DFT results

compound & method & shortest Zr–Al bond length between adsorbate and surface [angstrom] & nearest-neighbour distance from adsorbate Zr to surface Zr [angstrom] & shortest C–Al bond length between adsorbate and surface [angstrom] & shortest N–Al bond length between adsorbate and surface [angstrom] & length of the longest Zr-C bond within the adsorbed species [angstrom] & length of the longest Zr-N bond within the adsorbed species [angstrom] \\
\hline
Zr(CH3NCH2)(N(CH3)2) adsorbed on Al-terminated D023-ZrAl3(110) & rev-vdW-DF2 & 2.70 & 3.63 & 2.21 & 1.95 & 2.72 & 2.22 \\